interstitial O2 molecule in a-InGaZnO of composition In:Ga:Zn = 3:1:2; DD-PBE0 (remark: a learned potential made the glass; not checked against measurements, and a related check on crystals missed); standard deviation of the (0/-2) charge transition level across sites adjacent to voids 0.36 eV; standard deviation of the (0/-1) charge transition level across sites adjacent to voids 0.52 eV; standard deviation of the (-1/-2) charge transition level across sites adjacent to voids 0.39 eV